First-principles data

We ran transition-state theory on PBEsol with r2SCAN+rVV10's prefactor on a titanium adatom on silver (111) (remark: the same calculation in r2SCAN+rVV10 missed its lab check on barriers; only a scale, as the barrier is under 3 kT) and found that its rate per path of hopping in the easiest direction (25 °C) is 6.1e+11 s⁻¹, its rate per path of hopping in the easiest direction (100 °C) is 7.5e+11 s⁻¹, its rate per path of hopping in the easiest direction (250 °C) is 9.5e+11 s⁻¹ and its rate per path of hopping in the easiest direction (400 °C) is 1.1e+12 s⁻¹.

We ran transition-state theory on r2SCAN+rVV10 with rev-vdW-DF2's prefactor on one molybdenum atom adsorbed on the bare (001) face of β-phase Mo$_{2}$N (remark: this method missed its lab check on barriers; the adatom is metastable, as it's lower once it enters or rearranges the surface; the slab's magnetism may be an artefact) and found that its rate per path of hopping in the easiest direction (25 °C) is 10 s⁻¹, its rate per path of hopping in the easiest direction (100 °C) is 1800 s⁻¹, its rate per path of hopping in the easiest direction (250 °C) is 700000 s⁻¹ and its rate per path of hopping in the easiest direction (400 °C) is 1.9e+07 s⁻¹.

When a single Co adatom on Mo(110) with Al in a quarter of its top layer is calculated with transition-state theory on PBEsol with r2SCAN+rVV10's prefactor (remark: not checked against measurements; functionals disagree on its spin; the added element's arrangement is assumed), the rate per path of hopping in the easiest direction (25 °C) is 0.034 s⁻¹, the rate per path of hopping in the easiest direction (100 °C) is 20 s⁻¹, the rate per path of hopping in the easiest direction (250 °C) is 28000 s⁻¹ and the rate per path of hopping in the easiest direction (400 °C) is 1.5e+06 s⁻¹.

When an adsorbed Cu monomer on C-modified Ir(111) (¼ ML C) is calculated with transition-state theory on r2SCAN+rVV10 (remark: not checked against measurements; the added element's arrangement is assumed), the rate per path of hopping in the easiest direction (25 °C) is 0.054 s⁻¹, the rate per path of hopping in the easiest direction (100 °C) is 33 s⁻¹, the rate per path of hopping in the easiest direction (250 °C) is 49000 s⁻¹ and the rate per path of hopping in the easiest direction (400 °C) is 2.8e+06 s⁻¹.

We ran transition-state theory on RPBE with r2SCAN+rVV10's prefactor on a single Mo adatom on Ta(110) with Mg in a quarter of its top layer (remark: not checked against measurements; the adatom is metastable, as it's lower once it enters or rearranges the surface; the added element's arrangement is assumed) and found that its rate per path of hopping in the easiest direction (25 °C) is 1e-15 s⁻¹, its rate per path of hopping in the easiest direction (100 °C) is 4.1e-10 s⁻¹, its rate per path of hopping in the easiest direction (250 °C) is 0.0010 s⁻¹ and its rate per path of hopping in the easiest direction (400 °C) is 3.6 s⁻¹.

We ran transition-state theory on r2SCAN+rVV10 on an isolated Cu adatom on Cu(111) with 0.25 ML N (remark: not checked against measurements; the added element's arrangement is assumed) and found that its rate per path of hopping in the easiest direction (25 °C) is 0.0070 s⁻¹, its rate per path of hopping in the easiest direction (100 °C) is 7.2 s⁻¹, its rate per path of hopping in the easiest direction (250 °C) is 20000 s⁻¹ and its rate per path of hopping in the easiest direction (400 °C) is 1.6e+06 s⁻¹.

We ran transition-state theory on HSE06//r2SCAN+rVV10 with r2SCAN+rVV10's prefactor on a lone W adatom on an octahedrally coordinated (1T) HfS$_{2}$ monolayer (remark: the same calculation in r2SCAN+rVV10 missed its lab check on barriers) and found that its rate per path of hopping in the easiest direction (25 °C) is 9.2e-09 s⁻¹, its rate per path of hopping in the easiest direction (100 °C) is 0.00013 s⁻¹, its rate per path of hopping in the easiest direction (250 °C) is 6.9 s⁻¹ and its rate per path of hopping in the easiest direction (400 °C) is 2900 s⁻¹.

When a rhodium adatom on ruthenium (0001) is calculated with transition-state theory on RPBE with r2SCAN+rVV10's prefactor (remark: the same calculation in r2SCAN+rVV10 missed its lab check on barriers), the rate per path of hopping in the easiest direction (25 °C) is 2.2e+06 s⁻¹, the rate per path of hopping in the easiest direction (100 °C) is 3.9e+07 s⁻¹, the rate per path of hopping in the easiest direction (250 °C) is 1e+09 s⁻¹ and the rate per path of hopping in the easiest direction (400 °C) is 6.3e+09 s⁻¹.